{"formula": "HfO2", "sg": "Pca21", "case": "Zr on Hf's site next to interstitial H, charge +1, C1 symmetry, atom: the defect's H, with 1 O, 1 Zr and 1 Hf as neighbours", "xc": "r²SCAN", "Einstein frequency along the stiffest axis (all other atoms fixed) [cm^-1]": 3466, "Einstein wavenumber along the intermediate principal axis (all other atoms fixed) [cm^-1]": 944, "lowest principal Einstein frequency of the atom with the rest of the lattice held fixed [cm^-1]": 785}